DFT results

Calculations on an O atom (neighbours Zn at 1.94 Å (which has 4 O), In at 2.07 Å (6 O), In at 2.10 Å (6 O)) in a-InGaZnO<sub>4</sub> cooled at a rate of 3 × 10¹² K/s (defect-free, quenched sample 3, 1 eV broadening, energy scale calibrated to ZnO's measured peak) with r²SCAN with half a core hole (remark: such values missed their lab check; a learned potential made the glass) yield a leading-edge position of the O K-edge XAS at σ<sub>abs</sub> = 0.25 Mb of 531.38 eV, a center of gravity of the O K-edge absorption from 528 to 548 eV of 538.44 eV, a photon energy of the 1st of 5 absorption maxima at the oxygen K edge of 533.3 eV, a photon energy of O K-edge absorption peak 2 of 5 of 537.3 eV, an E<sub>peak</sub> (O K-edge absorption, peak 3 of 5) of 539.5 eV and a location of the 4th of 5 maxima in the O K-edge absorption cross-section of 544.0 eV.